First-principles data

crystal & method & valley splitting Δ_v of the valence band edge at the HSE06 level [meV] & Rashba contribution to the spin texture at the conduction band edge (HSE06) [%] & HSE06 Rashba fraction of the VBM spin texture [%] \\
\hline
CO2-III & HSE06 with spin-orbit coupling & 0.000 & 0.00 & 0.00 \\